RhCo in R-3m, (11-20) surface, 7.9 Å film | GGA-PBE | density of states within about 0.2 eV of the Fermi level 1.395 states/eV per atom | spin polarisation near the Fermi level -34.27 % | largest spin moment on one atom 2.066 μB
B1 VC(001) surface, d_slab = 12.3 Å | GGA-PBEsol | density of states within about 0.2 eV of the Fermi level 0.541 states/eV per atom
FeB-type HfSi in Pnma, (100) surface, 17.1 Å film | GGA-PBEsol | density of states within about 0.2 eV of the Fermi level 0.480 states/eV per atom
ordered Hf0.5Zr0.5 in P-6m2 | GGA-PBE | density of states within about 0.2 eV of the Fermi level 0.910 states/eV per atom | mean Fermi velocity 3.101 10⁵ m/s
Nb4CN(010) surface in P2_1/m, d_slab = 6.2 Å | GGA-PBEsol | density of states within about 0.2 eV of the Fermi level 0.878 states/eV per atom
ZrTi2N3(10-10) surface in P-3m1, d_slab = 5.3 Å | WC (remark: doubtful: the average over energy may be far from the value at the Fermi level itself, and can even change the other way) | density of states within about 0.2 eV of the Fermi level 0.530 states/eV per atom
ordered Zr0.5Ti0.5Si2(010) surface in Amm2, d_slab = 7.2 Å | GGA-PBE | density of states within about 0.2 eV of the Fermi level 0.628 states/eV per atom
B2 CoAl in Pm-3m | GGA-PBE | density of states within about 0.2 eV of the Fermi level 0.447 states/eV per atom | mean Fermi velocity 3.081 10⁵ m/s
ordered Al0.5In0.25Ga0.25Te0.75Se0.25 in Immm | DFT-LDA | density of states within about 0.2 eV of the Fermi level 0.397 states/eV per atom
Ag2In3 in P-3m1 | GGA-PBEsol | density of states within about 0.2 eV of the Fermi level 0.395 states/eV per atom
Co2Pd(100) surface in Immm, d_slab = 6.5 Å | vdW-DF | density of states within about 0.2 eV of the Fermi level 1.067 states/eV per atom | spin polarisation near the Fermi level -71.02 % | largest spin moment on one atom 1.984 μB
TaSnS3Se in Pm | r²SCAN+D3(BJ) | density of states within about 0.2 eV of the Fermi level 0.390 states/eV per atom
Nb2AsP in Imm2 | r²SCAN (remark: doubtful) | density of states within about 0.2 eV of the Fermi level 0.153 states/eV per atom | mean Fermi velocity 3.329 10⁵ m/s
WMo2 in I4/mmm, (001) surface, 14.1 Å film | DFT-LDA | density of states within about 0.2 eV of the Fermi level 0.806 states/eV per atom
HfRu, (110) film, about 11 Å thick | PBEsol+SOC | density of states within about 0.2 eV of the Fermi level 0.594 states/eV per atom
hcp Cd(0001) surface, d_slab = 5.6 Å | GGA-PBEsol | density of states within about 0.2 eV of the Fermi level 0.317 states/eV per atom